[LDA] AlSBr [C2/m], neutral S vacancy, 36-atom cell: calculated largest gap near E_F = 2.248 eV, calculated energy gap between occupied and unoccupied states = 2.248 eV
[mBEEF] Mo2NbSe5Te3Ti [Pm, No. 6] (remark: doubtful: it includes the strain energy of another functional's geometry): ΔH_f = -0.58 eV/atom
[optB88-vdW] Fe2PtTa [I-4m2, No. 119]: magnetization M = 0.89 μB per atom
[r2SCAN] ordered In0.875Al0.125P [Fmm2, No. 42], neutral P_i, 32-atom cell, chemical potentials of the pure elements (remark: doubtful): energy of formation = 3.58 eV
[HISS] (100) BaRh2Zn2 surface [I4/mmm, No. 139], 6.7 Å thick film: vacuum work function = 3.44 eV
[LDA] BiIn3Te6, neutral Vac_In (5-fold site) in a sheet, 40 atoms/cell (remark: doubtful: the cells may differ in a second way, such as a distortion that only some of them made, so their differences needn't come from the stated change): vacuum work function = 4.46 eV
[LDA] (101) In2MgPo4 surface [I-42m, No. 121], 5.7 Å thick film: electron affinity (EA) = 4.37 eV
[rVV10] PtSTe [C2/m, No. 12], neutral Pt_S, 36 atoms/cell: density of states within about 0.4 eV of the Fermi energy = 0.282 states/eV per atom
[PBEsol] AlCuPt2 [P4/mmm, No. 123], Cd_Cu, 1 out of 8: substitutional energy = 0.52 eV
[HSE06] (11-20) Ag3Al surface [P-6m2, No. 187], 4.3 Å thick film: vacuum work function = 4.42 eV
[r2SCAN] Nb6CN2 [P312], O substituting for N (site 2 of 2), 1 in 6: substitutional energy = -1.04 eV
[PBEsol] (0001) MoTa2Ti6 surface [P-3, No. 147], 5.6 Å thick film (remark: doubtful: the cells may differ in a second way, such as a distortion that only some of them made, so their differences needn't come from the stated change): density of states within about 0.2 eV of the Fermi energy = 1.727 states/eV per atom
[LDA] TlNO2 (thallium(I) nitrite) [P3121, No. 152], (10-10) facet, 6.4 Å thick film: electron affinity (EA) = 3.58 eV
[PBEsol] CoFeGa [I4mm, No. 107], neutral Vac_Fe, 27 atoms/cell: average outward relaxation of the first-neighbor shell around the defect = -0.020 angstrom, maximum atomic displacement in the host lattice = 0.249 angstrom
[r2SCAN] Ge2IrRhSr [I-4m2, No. 119], neutral Vac_Rh, 25 atoms/cell: density of states within about 0.4 eV of the Fermi energy = 0.311 states/eV per atom
[PBEsol] Ti4Ru2NiPtBi4 [I-4]: conduction-band effective mass = 1.07 m0
[LDA] Se6TaZr2, neutral Vac_Ta in a sheet, 36 atoms/cell: vacuum work function = 5.79 eV
[PBEsol] Al2GaIn3Sb6 [P2, No. 3], neutral Vac_Sb (next to 1 Al, 1 Ga and 2 In), 24-atom cell, chemical potentials of the pure elements: energy of formation = 2.36 eV
[r2SCAN-L] CaIr2Si2Sr [P4mm, No. 99]: density of states within about 0.4 eV of the Fermi energy = 0.463 states/eV per atom
[PBEsol] HfN (hafnium mononitride) [P63/mmc, No. 194], (10-10) facet, 8.1 Å thick film: surface energy per unit area = 2.38 J m-2
[TASK] (100) Ni2PtRh surface [I-4m2, No. 119], 7.3 Å thick film: calculated band gap E_g = 0.00 eV
[HSE06] AlCaPt, slab model of the (100) surface, t ≈ 7 Å, outermost Al atoms replaced with Sn: calculated band gap E_g = 0.00 eV
[HSE06] (11-20) MgPt2Si2Y surface [P-3m1, No. 164], 4.2 Å thick film: calculated band gap E_g = 0.00 eV
[PBEsol] rock-salt ZnO [Fm-3m], Ca substituting for Zn, 1 in 27: substitutional energy = -3.14 eV